First-principles data

crystal & case & theory & remark & result \\
\hline
a-SiO2 slab with 4.1 surface OH per nm² & SiH4 adsorbed, slab cell with a surface area of 1.45 nm² & transition-state theory on HSE06-D3(BJ)//r²SCAN+rVV10 & not checked against measurements; one patch of a glass that a learned potential made; the slab has a lower form & Arrhenius activation energy of molecular desorption (250 °C) 0.30 eV; log10 of the rate constant of molecular desorption in s⁻¹ (150 °C) 10.6; log10 of the rate constant of molecular desorption in s⁻¹ (250 °C) 11.3; log10 of the rate constant of molecular desorption in s⁻¹ (350 °C) 11.7; log10 of the rate constant of molecular desorption in s⁻¹ (450 °C) 12.0 \\
amorphous Si3N4 with 4.3 NH2 and 4.3 NH per 100 Å² of surface & trimethoxy(propyl)silane adsorbed, slab cell with a surface area of 1.16 nm² & transition-state theory on rev-vdW-DF2//r²SCAN+rVV10 & not checked against measurements; one patch of a glass that a learned potential made; the slab has a lower form & Arrhenius activation energy of molecular desorption (250 °C) 0.69 eV; log10 of the rate constant of molecular desorption in s⁻¹ (150 °C) 11.3; log10 of the rate constant of molecular desorption in s⁻¹ (250 °C) 12.9 \\